DFT (r2SCAN) gives an O atom (bonded to 1 In, 1 Ga and 1 Zn; 3.28 Å from the defect) at interstitial H (charge -1; as H on metal; nearest metals In at 1.7 Å, In at 3.0 Å, Ga at 3.2 Å, In at 3.3 Å and Zn at 3.6 Å) in amorphous InGaZnO4 of low density (4.75 g/cm³) (remark: such values missed their lab check; a learned potential made the glass; usually not the lowest form at this charge) a quadrupole coupling C_Q of ¹⁷O of 5.45 MHz and a field-gradient asymmetry η of 0.17.